First-principles data

The (0001) surface of ilmenite-type magnesium metastannate (14.1 Å slab) was studied in PBE+D3(BJ) (remark: doubtful: it includes the strain energy of another functional's geometry), where its surface energy equals 1.23 J/m².
Within r2SCAN meta-GGA, Zn incorporated on the Si sublattice (ZnSi) (next to 2 Co, 3 Ni, 1 Pt and 2 Si) in monoclinic Co1 Ni2 Pt1 Si4 in P2$_{1}$/m (doped with 6.25% zinc) is found to have a density of states within about 0.4 eV of the Fermi level of 0.275 states/eV per atom.
tetragonal ordered PbS$_{0.5}$Se$_{0.5}$ in P4/nmm was studied in GGA-PBEsol, where its volume equals 27.1 Å³ per atom.
Within DFT-LDA, a 2D form of hexagonal Nb1 S1 Se1 in P6$_{3}$mc (3 monolayers) (remark: doubtful) is found to have a work function of 6.10 eV.